Fm-3m Al(111) on I41/amd ThSiO4(100) | r2SCAN+rVV10 with HSE06 band edges (remark: this method failed a lab check: a barrier's change between two metals on one substrate) | n-type Schottky barrier: 1.92 eV | p-type Schottky barrier: 4.88 eV